Calculated properties

## hexagonal Th2ReAl3 (No. 194), face: (1 0 0), rich: Al
r²SCAN+rVV10 results
surface formation energy of the most stable termination of the (100) facet at the upper limit of the aluminum chemical potential: 1.54 J/m2